Compound & System & Method & Remark & Quadrupole coupling C_Q of ¹⁷O [MHz] \\
\hline
amorphous ternary oxide containing indium and zinc in a mole ratio of 5 to 1 & O atom (bonded to 3 In and 1 Zn; 3.67 Å from the defect) at an O vacancy (charge +2; the missing O was bonded to 4 In and 1 Zn; nearest metals Zn at 2.2 Å, In at 2.5 Å, In at 2.6 Å, In at 2.7 Å and In at 2.8 Å) & HSE06 on r2SCAN geometries & such values missed their lab check; a learned potential made the glass & -3.21 \\